Crystal & System & Functional & Remark & Result \\
\hline
layer of atomic N on the Ru(10-10) surface & nitrogen coverage 10.1 nm⁻² & rev-vdW-DF2 & this method missed its lab check on pure metals; metastable, as a structure with two adatoms bonded lies lower & average adsorption energy per N atom relative to NH$_{3}$(g) − 3/2 H$_{2}$(g), negative if exothermic 0.45 eV \\
cubic diamond (carbon) & Mg-vacancy complex ($\mathrm{Mg_{C}}$–$\mathrm{Vac_{C}}$), charge -3, spin 1/2, about Ci symmetry, nucleus: C with 4 C at 1.53 to 1.55 Å, 2.42 Å from the atom with the most spin, mean of 2 alike & r2SCAN on HSE06 geometries & in a test radical the isotropic part was over 25% off the all-electron value & isotropic ¹³C hyperfine coupling constant 11.7 MHz; dipolar part of the ¹³C hyperfine interaction, (A∥ − A$_{iso}$)/2 2.06 MHz \\
amorphous SiO2 on amorphous InGaZnO4 (model 2) & O atom (bonded to 1 H at 0.97 Å, 1 Si at 1.69 Å and 1 In at 2.25 Å; bonded to the added H; 0.8 Å into the amorphous SiO2 from the interface) at N on O's site with added H (charge +5; spin moment 1 μB; 0.9 Å into the amorphous InGaZnO4 from the interface) in a stack & HSE & one small model of the interface; includes a wider rearrangement of the stack; an unsure alignment; atoms move off their sites & O IAO charge (ground state) -0.77 e \\
overlayer of OH on Al-terminated Ni$_{2}$Al$_{3}$(10-11) & slab area 1.21 × 10⁻¹⁴ cm² per cell & rev-vdW-DF2 & the surface itself rearranges; at best metastable in rev-vdW-DF2 & φ (coverage 17.4 nm⁻²) 2.91 eV; mean Bader partial charge summed over each adsorbate, at 17.4 adsorbates per square nanometer -0.89 e \\